Calculated properties

r2SCAN+rVV10 with HSE06 band edges run on MgSe(100) [Fm3̄m] deposited on SiS₂(010) [Ibam], lattice match 2 finished: valence offset (film less substrate) = 2.10 eV, conduction offset (film less substrate) = 0.762 eV
HSE06 + spin-orbit coupling run on Cd₀.₅Zn₀.₅S–Al₀.₈₇₅In₀.₁₂₅P heterointerface, coherently strained to (110)-oriented GaAs finished: hole barrier from the first layer into the second = -0.793 eV, theoretical first layer's gap = 2.54 eV, theoretical second layer's gap = 2.09 eV
a dielectric-dependent hybrid + spin-orbit coupling run on NaSbO3/BiGaO3 on LSAT(001) finished: hole barrier from the first layer into the second = -1.78 eV, theoretical first layer's gap = 3.63 eV, theoretical second layer's gap = 3.34 eV
r2SCAN+rVV10 run on SrHfO₃(010) [Pnma] covered by Ni₃Sn₄(001) [C2/m] (remark: this method failed a lab check: work of separation) finished: work of separation = 0.906 J/m²
r2SCAN+rVV10 with HSE06 band edges run on Hf(0001) [P6₃/mmc] on C(111) [Fd3̄m], lattice match 3 (remark: this method failed a lab check: a barrier's change between two metals on one substrate) finished: electron barrier = 4.09 eV, hole barrier = 1.22 eV
derived from HSE06 and from an estimate of the branch point (r2SCAN+rVV10) run on BeIn₄Ga₂F₈ in I4̄m2, no. 119 finished: shifted height of the branch point above the valence-band top = -0.09 eV
r2SCAN+rVV10 run on Rh(001)/δ-MoN-type MoN(0001) finished: work of separation = 3.94 J/m², work of adhesion (at most twice the metal's surface energy) = 3.94 J/m², contact angle = 73.8 degrees, spacing = 1.30 Å
r2SCAN+rVV10 run on Im-3m Li(100) on Fm-3m TiN(100) finished: work of separation = 1.45 J/m², shortest distance across = 1.94 Å, contact potential = 0.244 eV
r2SCAN+rVV10 run on Ga₂Te₅(100) [I4/m] covered by CdS(101̄0) [P6₃mc] finished: work of separation = 0.338 J/m², shortest distance across = 2.92 Å, interface dipole = 0.457 eV
r2SCAN+rVV10 run on VFeSb(110) [F4̄3m] covered by LaPb₃(110) [Pm3̄m] finished: shortest distance across = 2.68 Å, interface dipole = -0.896 eV
r2SCAN+rVV10 run on ZnF₂(110) [P4₂/mnm] covered by HoRh(110) [Pm3̄m] (remark: this method failed a lab check: work of separation) finished: work of separation = 1.74 J/m²
r2SCAN+rVV10 with HSE06 band edges run on SeO₂(100) [P4₂/mbc] deposited on Tm₂O₂S(0001) [P3̄m1] (remark: 4f levels left out) finished: valence offset (film less substrate) = -2.02 eV, conduction offset (film less substrate) = -1.13 eV
r2SCAN+rVV10 with HSE06 band edges run on TeO₃(123̄2) [R3̄c] deposited on Ag₃AsSe₃(112̄0) [R3c] finished: valence offset (film less substrate) = -2.98 eV, conduction offset (film less substrate) = -1.18 eV
r2SCAN+rVV10 run on LiF(100) [Fm3̄m] covered by La₂O₃(0001) [P3̄m1] finished: work of separation = 0.446 J/m², shortest distance across = 2.06 Å, interface dipole = 0.185 eV
r2SCAN+rVV10 with HSE06 band edges run on CaSe(100) [Fm3̄m] deposited on CaS(100) [Fm3̄m] finished: valence offset (film less substrate) = 0.897 eV, conduction offset (film less substrate) = 0.348 eV
HSE06 + spin-orbit coupling run on In₀.₁₈₇₅Ga₀.₈₁₂₅As₀.₆₈₇₅Sb₀.₃₁₂₅–GaSb₀.₂₅As₀.₇₅ heterointerface, coherently strained to (001)-oriented InP finished: electron barrier from the first layer into the second = 0.0457 eV, hole barrier from the first layer into the second = -0.0145 eV, theoretical first layer's gap = 0.569 eV, theoretical second layer's gap = 0.600 eV